{"compound": "In4NPAs2", "space_group": "P3m1", "system": "+3% biaxial strain in the (10-10) plane", "method": "WC", "average DOS within approximately ±0.2 eV of the Fermi level [states/eV per atom]": 0.120}
{"compound": "rhombohedral Mo3Co3Al2", "space_group": "R32", "method": "GGA-PBEsol", "average DOS within approximately ±0.2 eV of the Fermi level [states/eV per atom]": 0.863, "isotropic shear modulus μ (Hill approximation) [GPa]": 60.83, "E_Hill [GPa]": 166.9, "elastic modulus C11 [GPa]": 299.9, "elastic modulus C12 [GPa]": 196.8, "elastic modulus C13 [GPa]": 156.5}
{"compound": "CaIrGe2", "space_group": "R-3m", "method": "MACE-MPA-0 (machine-learned potential)", "elastic modulus C44 [GPa]": 30.24, "Hill-averaged Poisson ratio": 0.380, "aggregate compressional wave velocity VP [km/s]": 3.541, "isotropic aggregate VS [km/s]": 1.557, "Debye temperature (elastic) [K]": 192.2}
{"compound": "orthorhombic Ta5Ru", "space_group": "Cmmm", "system": "under uniaxial strain of +1.5% in the [100] direction", "method": "r²SCAN", "atomic volume [Å³ per atom]": 17.2}